PET-MAD-S 1.6 (machine-learned potential) run on TaTi₂ (P3m1, no. 156) finished: minimum optical phonon frequency ω_min at the Γ point (imaginary modes negative) = 37.43 1/cm
PET-OMat-S (machine-learned potential) run on Ta₂HfSi₆ (C222, no. 21) finished: minimum optical phonon frequency ω_min at the Γ point (imaginary modes negative) = 92.84 1/cm
GGA-PBE run on nickeline (NiAs) (P63/mmc), +1% biaxial strain in the (10-10) plane finished: minimum optical phonon frequency ω_min at the Γ point (imaginary modes negative) = 119.4 1/cm
DFT-LDA run on molybdenum disulfide (MoS₂), sheet, uniaxial strain εyy = +0.8%, y in-plane and ⊥ shortest lattice vector finished: minimum optical phonon frequency ω_min at the Γ point (imaginary modes negative) = 287.0 1/cm
AM05 run on Ga₂PdLi (Fm3̄m, no. 225), (001) plane strained biaxially by +1.6% finished: minimum optical phonon frequency ω_min at the Γ point (imaginary modes negative) = 135.3 1/cm
DFT-LDA run on platinum disulfide (PtS₂) (P3̄m1, no. 164), (0001) plane strained biaxially by -1% finished: minimum optical phonon frequency ω_min at the Γ point (imaginary modes negative) = 301.6 1/cm
GFN1-xTB (tight binding) run on CuPt-ordered Ga₂PAs finished: minimum optical phonon frequency ω_min at the Γ point (imaginary modes negative) = 58.90 1/cm
GGA-PBE run on NiCoMnSi (F4̄3m, no. 216) finished: minimum optical phonon frequency ω_min at the Γ point (imaginary modes negative) = 195.2 1/cm
GFN1-xTB (tight binding) run on In3PAs2 (Imm2) finished: minimum optical phonon frequency ω_min at the Γ point (imaginary modes negative) = 26.45 1/cm
PET-OMat-S (machine-learned potential) run on IrPdSi (P6̄2m, no. 189) finished: minimum optical phonon frequency ω_min at the Γ point (imaginary modes negative) = 52.03 1/cm
r2SCAN+rVV10 run on HfSSe (P2₁/m, no. 11), uniaxial [001] strain of -1.6% finished: minimum optical phonon frequency ω_min at the Γ point (imaginary modes negative) = 60.70 1/cm
GGA-PBE run on Co₂RhTa (P4/mmm, no. 123), (100) plane strained biaxially by +0.75% finished: minimum optical phonon frequency ω_min at the Γ point (imaginary modes negative) = 122.7 1/cm
GGA-PBEsol run on Sn₃NiAu₂ (R3̄c, no. 167) finished: minimum optical phonon frequency ω_min at the Γ point (imaginary modes negative) = 44.30 1/cm
SevenNet-0+D3(BJ) (machine-learned potential) run on AlGa₃As₄ (P3m1, no. 156), uniaxial [0001] strain of +3.6% finished: minimum optical phonon frequency ω_min at the Γ point (imaginary modes negative) = 48.58 1/cm
rigid-ion Morse (force field) run on TiSnBa₂O₆ (P4/mmm, no. 123), (001) plane strained biaxially by +4.5% finished: minimum optical phonon frequency ω_min at the Γ point (imaginary modes negative) = 85.55 1/cm
PET-OMat-S (machine-learned potential) run on CaGe (Cmcm) finished: minimum optical phonon frequency ω_min at the Γ point (imaginary modes negative) = 79.04 1/cm
GGA-PBE run on mercury sulfide (HgS) (P6₃mc, no. 186) finished: minimum optical phonon frequency ω_min at the Γ point (imaginary modes negative) = 18.02 1/cm
GGA-PBE run on cubic sodium sulfide finished: minimum optical phonon frequency ω_min at the Γ point (imaginary modes negative) = 181.8 1/cm, average high-frequency dielectric constant = 3.485
BLYP run on tetragonal zirconia, at a pressure of 8 GPa finished: minimum optical phonon frequency ω_min at the Γ point (imaginary modes negative) = 100.5 1/cm
DFT-LDA run on Si₂GeSn (P4̄m2, no. 115), (001) plane strained biaxially by -2.4% finished: minimum optical phonon frequency ω_min at the Γ point (imaginary modes negative) = 70.28 1/cm
GGA-PBEsol run on Pb₂SeTe (P3m1, no. 156) finished: minimum optical phonon frequency ω_min at the Γ point (imaginary modes negative) = 28.27 1/cm
GGA-PBEsol run on cubic perovskite magnesium titanate finished: minimum optical phonon frequency ω_min at the Γ point (imaginary modes negative) = -248.1 1/cm, average high-frequency dielectric constant = 6.404, static refractive index n(0) averaged over directions = 2.531, linear birefringence (e-ray index minus o-ray index) = 0.000 [measured: MgTiO3 (geikielite (hexagonal), R-3): refractive index = 2.19 (mean index)]
r²SCAN run on ZnCdTe₂ (P4̄m2, no. 115) finished: minimum optical phonon frequency ω_min at the Γ point (imaginary modes negative) = 44.80 1/cm
PET-MAD-S 1.6 (machine-learned potential) run on K₅PS₄Cl₂ (Amm2, no. 38) finished: minimum optical phonon frequency ω_min at the Γ point (imaginary modes negative) = 30.87 1/cm
MACE-MPA-0 (machine-learned potential) run on sodium lanthanum titanate (NaLaTi₂O₆) (Pmm2, no. 25) finished: minimum optical phonon frequency ω_min at the Γ point (imaginary modes negative) = 28.29 1/cm
BLYP run on indium sulfide (In₂S₃) (R3̄c, no. 167), (0001) plane strained biaxially by +2.4% finished: minimum optical phonon frequency ω_min at the Γ point (imaginary modes negative) = 48.69 1/cm
PBE+D3 run on Bi₄Sb (I4/mmm, no. 139) finished: minimum optical phonon frequency ω_min at the Γ point (imaginary modes negative) = 38.85 1/cm
MACE-MPA-0 (machine-learned potential) run on Ti₃Sr₂BaO₉ (Cmmm, no. 65) finished: minimum optical phonon frequency ω_min at the Γ point (imaginary modes negative) = -163.5 1/cm
PET-MAD-S 1.6 (machine-learned potential) run on Cu₄RbTe₃ (P4/mmm, no. 123) finished: minimum optical phonon frequency ω_min at the Γ point (imaginary modes negative) = -28.89 1/cm
PET-OMAD-S (machine-learned potential) run on Ge4SSe2Te (C2/m) finished: minimum optical phonon frequency ω_min at the Γ point (imaginary modes negative) = -95.19 1/cm
GFN1-xTB (tight binding) run on Al5P3As2 (R3m) finished: minimum optical phonon frequency ω_min at the Γ point (imaginary modes negative) = 41.18 1/cm
PET-OMat-S (machine-learned potential) run on tetragonal chalcocite (copper(I) sulfide), uniaxial [110] strain of -0.5% finished: minimum optical phonon frequency ω_min at the Γ point (imaginary modes negative) = 47.18 1/cm